V$_5$Ge in #65 was studied in BEEF-vdW (remark: doubtful: the average over energy may be far from the value at the Fermi level itself, and can even change the other way), where its N(E) within ~0.2 eV of E$_F$ equals 0.963 states/eV per atom.
Within r²SCAN, TiSnPt$_2$S$_8$ in #12 (uniaxially strained by -0.8% along [001]) is found to have an atomic volume of 21.0 A^3/atom.
PdTe in F-43m was studied in r²SCAN, where its N(E) within ~0.2 eV of E$_F$ equals 0.796 states/eV per atom, its average Fermi velocity equals 7.558 10⁵ m/s, its polycrystalline shear modulus in the Voigt-Reuss-Hill approximation equals 2.52 GPa, its Hill Young's modulus E$_H$ equals 7.47 GPa, its energy relative to the P63/mmc phase equals 189.5 meV per atom and its Voigt-Reuss-Hill Poisson ratio ν$_{VRH}$ equals 0.484.
Within r²SCAN, Ga$_2$S$_2$Te in #109 is found to have an atomic volume of 26.0 A^3/atom.
Within HISS, KPF$_6$ in #148 is found to have a calculated bandgap energy of 11.43 eV.
Mn$_2$MoN in #160 (+2% (11$\bar{2}$0) biaxial strain, out-of-plane dimension fixed) was studied in CHGNet 0.3.0 (machine-learned potential), where its strain energy equals 9.068 meV per atom and its average in-plane stress (σ$_{xx}$ + σ$_{yy}$)/2 (tensile > 0) equals 6.870 GPa.
Pt$_2$AuCu$_2$Pd$_3$ in #12 (uniaxially strained by +3.6% along [010]) was studied in N12, where its N(E) within ~0.2 eV of E$_F$ equals 0.776 states/eV per atom.
C16H10ZnN4O2 in P-1 was studied in rVV10, where its harmonic mean of the directional hole effective masses equals 2.591 m_e.
BaGeAs$_2$O$_8$ in #12 was studied in r²SCAN, where its enthalpy of formation equals -1.93 eV per atom.
Within r2SCAN+rVV10, MoTe$_2$ in #12 is found to have a N(E) within ~0.2 eV of E$_F$ of 0.242 states/eV per atom, a polycrystalline shear modulus in the Voigt-Reuss-Hill approximation of 19.20 GPa, a Hill Young's modulus E$_H$ of 49.37 GPa and a Voigt-Reuss-Hill Poisson ratio ν$_{VRH}$ of 0.286.
NaBrF$_6$ in #166 was studied in r²SCAN (remark: doubtful), where its effective mass of electrons equals 2.62 m_e.
Fe$_2$Pd$_3$Pt$_2$Ni in #38 was studied in PBEsol, where its crystal density equals 13.52 g cm⁻³, its mean nearest-neighbour distance equals 2.580 Å, its length of lattice vector a equals 2.687 Å, its b-axis length equals 5.375 Å, its cell length c equals 14.97 Å and its average Pd-site bond length (13 nearest neighbors) equals 2.750 Å.
Within PET-MAD-S 1.6+D3(BJ) (machine-learned potential), CsKTi2O12I2 in C2 (+0.8% biaxial strain in the (001) plane) is found to have an atomic volume of 16.5 A^3/atom.
Within PET-OMat-S (machine-learned potential), CdPbSSe in #160 is found to have an atomic volume of 32.6 A^3/atom.
fluorite ZrO$_2$ was studied in HSEsol, where its calculated bandgap energy equals 5.01 eV. In the lab, it shows a band gap of 5.8 eV (cubic fluorite, indirect).
Sb$_4$Te$_3$ in #166 was studied in PBEsol, where its C$_{44}$ equals 42.90 GPa, its Voigt-Reuss-Hill Poisson ratio ν$_{VRH}$ equals 0.258, its polycrystalline longitudinal elastic wave velocity v$_l$ equals 3.426 km s⁻¹, its transverse sound velocity v$_t$ of the polycrystalline aggregate equals 1.956 km s⁻¹ and its θ$_D$ from elastic constants equals 206.1 K.